When ScGaAlP3 (space group C222) is calculated with TASK, the electron effective mass is 0.57 m_e.

We ran HSE06+D3 on ZnPS3 (space group P-1) (remark: doubtful) and found that its electron effective mass is 0.71 m_e.

We ran DFT-PBEsol on ordered Hf0.5Ti0.5NiSi0.75Ge0.25 (space group Cm) (remark: doubtful) and found that its electron effective mass is 0.73 m_e.

When HfK2H2F4 (space group Amm2) is calculated with DFT (LDA), the electron effective mass is 0.99 m_e.